Simulation summary

compound & space group & system & method & remark & result \\
\hline
KAg3Se2 & C2/m & - & DFT-PBE & doubtful & D(E) averaged from about 0.4 eV below to about 0.4 eV above E_F 0.049 states/eV per atom \\
C2 Mo1 Si1 & P3m1, no. 156 & chromium dopant on a molybdenum site (site 2 of 2), 1 of 8 replaced & DFT-PBE & - & D(E) averaged from about 0.4 eV below to about 0.4 eV above E_F 0.396 states/eV per atom; degree of spin polarisation around E_F -1.08 %; total magnetization of the cell 0.962 μB \\
Au1 Mg1 Pd6 & P4/mmm, no. 123 & - & DFT-PBEsol & - & D(E) averaged from about 0.4 eV below to about 0.4 eV above E_F 0.884 states/eV per atom \\
Ga2Al2N3P & Pmm2 & neutral Al vacancy (next to 2 N), 32-atom cell & DFT (LDA) & - & D(E) averaged from about 0.4 eV below to about 0.4 eV above E_F 0.123 states/eV per atom \\
C5 N3 Nb4 Ta3 V1 & Cm, no. 8 & - & r2SCAN+SOC & - & D(E) averaged from about 0.4 eV below to about 0.4 eV above E_F 0.562 states/eV per atom \\
C3 N4 Ti7 & R3m, no. 160 & - & DFT (LDA) & - & D(E) averaged from about 0.4 eV below to about 0.4 eV above E_F 0.320 states/eV per atom \\
Sr2GaAl2Ge & Pmm2 & Pb substituting for Ga, 1 in 4 & RPBE & - & D(E) averaged from about 0.4 eV below to about 0.4 eV above E_F 0.370 states/eV per atom \\
Hf1 Si2 Ti1 & R-3m, no. 166 & niobium dopant on a titanium site, 1 of 8 replaced & DFT-PBE & - & D(E) averaged from about 0.4 eV below to about 0.4 eV above E_F 0.296 states/eV per atom \\
Si6 Ti2 W1 & C222, no. 21 & - & DFT-PBEsol & - & D(E) averaged from about 0.4 eV below to about 0.4 eV above E_F 0.304 states/eV per atom \\
As1 B1 In2 P2 & I-4m2, no. 119 & - & DFT (LDA) & - & D(E) averaged from about 0.4 eV below to about 0.4 eV above E_F 0.105 states/eV per atom \\
Hf1 O4 W1 & Pmmm, no. 47 & - & DFT (r2SCAN) & - & D(E) averaged from about 0.4 eV below to about 0.4 eV above E_F 0.482 states/eV per atom \\
C3 Ge1 Pb4 & P-43m, no. 215 & - & DFT (r2SCAN) & - & D(E) averaged from about 0.4 eV below to about 0.4 eV above E_F 0.190 states/eV per atom \\
Co2 Nb3 S12 Ta3 & P321, no. 150 & - & RPBE & - & D(E) averaged from about 0.4 eV below to about 0.4 eV above E_F 0.468 states/eV per atom \\
covellite copper(II) sulfide & P63/mmc, no. 194 & - & PBEsol+D3(BJ) & - & D(E) averaged from about 0.4 eV below to about 0.4 eV above E_F 0.308 states/eV per atom \\
Hf1 Nb2 S8 Sn1 & P3m1, no. 156 & - & PBE+D3(BJ) & - & D(E) averaged from about 0.4 eV below to about 0.4 eV above E_F 0.329 states/eV per atom \\
famatinite (Cu3SbS4) & - & zinc dopant on a copper site (site 2 of 2), 16.7% Zn-doped & vdW-DF-cx & - & D(E) averaged from about 0.4 eV below to about 0.4 eV above E_F 0.343 states/eV per atom \\
Ru (ruthenium) & - & substitutional cobalt, 6.25% Co-doped & DFT (LDA) & - & D(E) averaged from about 0.4 eV below to about 0.4 eV above E_F 0.921 states/eV per atom \\
O4 Ta1 W1 & P-421m, no. 113 & chlorine dopant on an oxygen site (next to 2 Ta and 1 W), 1 of 16 replaced & DFT (LDA) & - & D(E) averaged from about 0.4 eV below to about 0.4 eV above E_F 0.332 states/eV per atom \\
SnCSi6 & R3m & Sb substituting for C, 1 in 4 & DFT (LDA) & - & D(E) averaged from about 0.4 eV below to about 0.4 eV above E_F 0.132 states/eV per atom \\
Zr2ScN3 & Immm & - & DFT (r2SCAN) & - & D(E) averaged from about 0.4 eV below to about 0.4 eV above E_F 0.250 states/eV per atom \\
MnFe3Ni2 & P4/mmm & - & LAK & - & D(E) averaged from about 0.4 eV below to about 0.4 eV above E_F 0.483 states/eV per atom; degree of spin polarisation around E_F -34.47 %; maximum atom-resolved spin moment 3.108 μB \\
SiSn & P3m1 & - & DFT (LDA) & doubtful & D(E) averaged from about 0.4 eV below to about 0.4 eV above E_F 0.165 states/eV per atom \\
Bi1 Nb6 Sb1 & Pm-3, no. 200 & - & AM05 & - & D(E) averaged from about 0.4 eV below to about 0.4 eV above E_F 0.688 states/eV per atom; ΔH_mix relative to Nb3Sb (Pm-3n) and Nb3Bi (Pm-3n) 2.965 meV atom⁻¹ \\
A15 triniobium aluminide & - & indium dopant on an aluminum site, 1 of 8 replaced & DFT-PBEsol & - & D(E) averaged from about 0.4 eV below to about 0.4 eV above E_F 1.236 states/eV per atom \\
Cr1 N1 Nb1 & P4/nmm, no. 129 & neutral vacant chromium site, calculated in a cell of 24 atoms & DFT-PBE & - & D(E) averaged from about 0.4 eV below to about 0.4 eV above E_F 0.495 states/eV per atom \\
Nb2WVO8 & P2/m & - & DFT (LDA) & - & D(E) averaged from about 0.4 eV below to about 0.4 eV above E_F 0.508 states/eV per atom; degree of spin polarisation around E_F 21.95 %; maximum atom-resolved spin moment 0.976 μB \\
Al2 C2 Ta1 Zr3 & P3m1, no. 156 & - & revTPSS & - & D(E) averaged from about 0.4 eV below to about 0.4 eV above E_F 0.368 states/eV per atom \\
C1 N5 Ti6 & P2/m, no. 10 & chromium dopant on a titanium site (site 2 of 4), 1 of 12 replaced & DFT (r2SCAN) & - & D(E) averaged from about 0.4 eV below to about 0.4 eV above E_F 0.377 states/eV per atom; degree of spin polarisation around E_F -1.86 %; total magnetization of the cell 1.743 μB; maximum atom-resolved spin moment 2.188 μB \\
VCo2Sn & Fm-3m & - & DFT (r2SCAN) & - & D(E) averaged from about 0.4 eV below to about 0.4 eV above E_F 0.635 states/eV per atom; degree of spin polarisation around E_F 98.43 %; maximum atom-resolved spin moment 1.189 μB \\
C1 Hf1 N1 Nb1 & P4/mmm, no. 123 & biaxially strained by +1.5% in the ordered crystal's own (001) plane & AM05 & - & D(E) averaged from about 0.4 eV below to about 0.4 eV above E_F 0.357 states/eV per atom \\
C1 N5 Zr6 & P-3m1, no. 164 & neutral vacant zirconium site (site 3 of 3), calculated in a cell of 36 atoms & DFT-PBEsol & - & D(E) averaged from about 0.4 eV below to about 0.4 eV above E_F 0.271 states/eV per atom \\
Co2 Ge1 Ni2 Si7 & Fmm2, no. 42 & arsenic dopant on a silicon site (site 1 of 5), 1 of 14 replaced & DFT (r2SCAN) & - & D(E) averaged from about 0.4 eV below to about 0.4 eV above E_F 0.189 states/eV per atom \\